DFT results

As3 Au2 La2 in C2/m, No. 12 / r2SCAN meta-GGA / elastic tensor component C46: -5.0 GPa
Ga1 Li2 Mo4 O16 Rb3 in I-42d, No. 122 / r2SCAN meta-GGA / avg. Bader charge (Rb): 0.90 e / avg. Bader charge (Li): 0.90 e / avg. Bader charge (Ga): 1.99 e / avg. Bader charge (Mo): 2.70 e / avg. Bader charge (O): -1.08 e